Calculated properties

## In2Sn (space group C2/m)
DFT-r2SCAN results
volume-specific absorption cross-section σ_abs/V of a small sphere in H₂O (400–700 nm): 5.6 μm²/μm³
volume-specific absorption cross-section σ_abs/V of a small sphere in H₂O (700–1350 nm): 1.6 μm²/μm³

## MgRu2Ga2 (space group P4/mbm)
DFT-r2SCAN results
volume-specific absorption cross-section σ_abs/V of a small sphere in H₂O (400–700 nm): 17 μm²/μm³
volume-specific absorption cross-section σ_abs/V of a small sphere in H₂O (700–1350 nm): 3.6 μm²/μm³

## intermetallic YScIr₂ (space group Fm3̄m)
DFT-r2SCAN results
volume-specific absorption cross-section σ_abs/V of a small sphere in H₂O (400–700 nm): 25 μm²/μm³
volume-specific absorption cross-section σ_abs/V of a small sphere in H₂O (700–1350 nm): 4.0 μm²/μm³

## intermetallic LiPa₂Pt₃ (space group C2/m)
DFT-r2SCAN results
volume-specific absorption cross-section σ_abs/V of a small sphere in H₂O (400–700 nm): 14 μm²/μm³
volume-specific absorption cross-section σ_abs/V of a small sphere in H₂O (700–1350 nm): 5.1 μm²/μm³

## YCo₂SnC (yttrium cobalt tin carbide) (space group Cmcm)
DFT-r2SCAN results
volume-specific absorption cross-section σ_abs/V of a small sphere in H₂O (400–700 nm): 15 μm²/μm³
volume-specific absorption cross-section σ_abs/V of a small sphere in H₂O (700–1350 nm): 4.9 μm²/μm³

## intermetallic Ba₃In (space group P6₃/mmc)
DFT-r2SCAN results
volume-specific absorption cross-section σ_abs/V of a small sphere in H₂O (400–700 nm): 24 μm²/μm³
volume-specific absorption cross-section σ_abs/V of a small sphere in H₂O (700–1350 nm): 7.1 μm²/μm³

## intermetallic Zr₃Zn₂In (space group P4/mmm)
DFT-r2SCAN results
volume-specific absorption cross-section σ_abs/V of a small sphere in H₂O (400–700 nm): 15 μm²/μm³
volume-specific absorption cross-section σ_abs/V of a small sphere in H₂O (700–1350 nm): 5.6 μm²/μm³

## intermetallic Y₃Pt₂CuIn₃ (space group P6̄2m)
DFT-r2SCAN results
volume-specific absorption cross-section σ_abs/V of a small sphere in H₂O (400–700 nm): 17 μm²/μm³
volume-specific absorption cross-section σ_abs/V of a small sphere in H₂O (700–1350 nm): 4.7 μm²/μm³